Compound & Symmetry & Functional & Calculated E$_g$ [eV] \\
\hline
CaCN2 & R-3m & HLE17 & 4.55 \\